DFT results

Q: What does DFT (r2SCAN) give for A15 Mo<sub>3</sub>Sn (110) (Pm-3n)?
A: The workfunction is 4.52 eV.

Q: What does DFT (LDA) give for the Zr-Sn compound Zr<sub>5</sub>Sn<sub>3</sub> (P6<sub>3</sub>/mcm)?
A: The density ρ is 7.82 g/cm³, the decomposition energy (negative if stable) is -19 meV/atom and the electronic DOS g(E<sub>F</sub>) is 0.50 per eV per atom.

Task: estimate the hybrid DFT (HSE06) result for MgSb<sub>4</sub>Se<sub>7</sub> (C2/m).
Answer: calculated band gap 0.73 eV

Q: What does DFT (r2SCAN) give for a dilute solid solution of nickel in Ti<sub>3</sub>GaC (titanium gallium carbide) (Cmcm)?
A: The enthalpy of solution of Ni is -0.42 eV, the ΔH<sub>sol</sub>(Ni) at saturation is 0.43 eV and the Ni-induced volume change per dopant atom is -4.0 Å^3.

Q: What does r2SCAN+rVV10 give for N<sub>4</sub>O<sub>12</sub>Ti (P2<sub>1</sub>/c)?
A: The elastic shear modulus is 7 GPa and the Young's modulus is 19 GPa.

Task: estimate the DFT (r2SCAN) result for the Ca-Pd-Cu compound CaPdCu (Pnma).
Answer: E<sub>f</sub> -0.42 eV/atom

Task: estimate the DFT (r2SCAN) result for UIr (Cmcm).
Answer: elastic shear modulus 26 GPa and Young's modulus 74 GPa

Q: What does DFT (r2SCAN) give for BiInTe (bismuth indium telluride) (P2<sub>1</sub>/m)?
A: The volume per atom is 35.8 Å³ per atom.

Q: What does r2SCAN+U, at the ground state's structure give for La<sub>4</sub>Al<sub>2</sub>O<sub>9</sub> (lanthanum aluminum oxide) (P2<sub>1</sub>/c)?
A: The predicted Ce³⁺ 5d level position below the host CBM is 0.20 eV.

When FeB (FeB type, Pnma) is measured, the saturation moment per atom is 0.56 μB (bulk magnetic measurements).
Q: What does DFT (r2SCAN) give for FeB (Cmcm)?
A: The magnetic moment is 0.96 μB per atom.

Q: What does r2SCAN+rVV10 give for the (51-1) surface of CdSnBr4 (C2/m) (remark: perhaps lowered by a distortion)?
A: The γ<sub>surf</sub> is 0.19 J m-2.

Q: What does DFT (r2SCAN) give for perovskite LaO<sub>3</sub>Sc?
A: The B<sub>0</sub> is 167 GPa.

Task: estimate the r2SCAN+rVV10 result for a (121) slab of Rh-Ir compound RhIr<sub>4</sub> (I4/m).
Answer: γ<sub>surf</sub> 2.95 J m-2

Task: estimate the hybrid DFT (HSE06) result for Zn<sub>7</sub>CoTa<sub>16</sub>N<sub>32</sub> (zinc cobalt tantalum nitride) (P1).
Answer: calculated band gap 1.96 eV

Q: What does DFT (r2SCAN) give for MgZn2-type Ru<sub>2</sub>Zr (10-12)?
A: The γ<sub>surf</sub> is 2.52 J m-2.

Q: What does r2SCAN+U give for Ca<sub>3</sub>Mn<sub>2</sub>O<sub>7</sub> (calcium manganese oxide) (Cmc2<sub>1</sub>)?
A: The B<sub>0</sub> is 165 GPa.